First-principles data

triclinic Sr$_2$La$_8$SnSi$_5$O$_{26}$ in P1, #1 / DFT (r2SCAN) / bulk modulus: 118 GPa
trigonal TlGaS in P31m, #157 / r²SCAN+rVV10 / bulk modulus: 37 GPa
YFeW2O8 in P-1 / r²SCAN+U / bulk modulus: 138 GPa
orthorhombic La$_3$NiIr$_2$ in Pnma, #62 / DFT (PBEsol) / bulk modulus: 77 GPa
tetragonal Ba$_2$S$_3$ in I4$_1$md, #109 / r²SCAN+rVV10 / bulk modulus: 40 GPa
KMg4(PO4)3 in Pnnm / DFT (r2SCAN) / bulk modulus: 85 GPa
tetradymite (Bi$_2$Te$_2$S) in R$\bar{3}$m, #166 / r²SCAN+D4 / bulk modulus: 28 GPa
monoclinic InGa$_7$N$_8$ in Cm, #8 / DFT (r2SCAN) / bulk modulus: 187 GPa
Y2V2O7 in Fd-3m / DFT (r2SCAN) / bulk modulus: 211 GPa
Nd2NiSb4 in P-4m2 / r²SCAN+rVV10 / bulk modulus: 75 GPa
triclinic PdSc$_7$B$_{24}$O$_{48}$ in P1, #1 / DFT (r2SCAN) / bulk modulus: 43 GPa
SrLaAgS3 in C2/m / DFT (r2SCAN) / bulk modulus: 56 GPa
rhombohedral K$_2$Sn$_2$O$_3$ / r²SCAN+rVV10 / bulk modulus: 36 GPa
monoclinic KLiMgTe$_2$ in P2/m, #10 / DFT (r2SCAN) / bulk modulus: 23 GPa
orthorhombic Gd$_{11}$InAl$_{20}$O$_{48}$ in F222, #22 / DFT (r2SCAN) / bulk modulus: 184 GPa
tetragonal TiGeO$_4$ in P$\bar{4}$2$_1$m, #113 / DFT (r2SCAN) / bulk modulus: 243 GPa
tetragonal SrRhPtSn$_2$ in P4/nmm, #129 / DFT (r2SCAN) / bulk modulus: 100 GPa
orthorhombic Ti$_2$MoSi$_6$ in C222, #21 / DFT (r2SCAN) / bulk modulus: 172 GPa
tetragonal InSn$_2$I$_5$ in I4/mcm, #140 / r²SCAN+rVV10 / bulk modulus: 16 GPa
Li5BaAg2 in Immm / r²SCAN+rVV10 / bulk modulus: 20 GPa
cubic In$_4$BiAs$_3$ in P$\bar{4}$3m, #215 / r²SCAN+rVV10 / bulk modulus: 53 GPa
tetragonal Pr$_6$Zn$_5$ in I4/mmm, #139 / DFT (r2SCAN) / bulk modulus: 49 GPa
orthorhombic CdZn$_3$O$_4$ in Pmn2$_1$, #31 / DFT (r2SCAN) / bulk modulus: 138 GPa
monoclinic Mg$_3$AuGa$_3$ in C2/m, #12 / DFT (r2SCAN) / bulk modulus: 57 GPa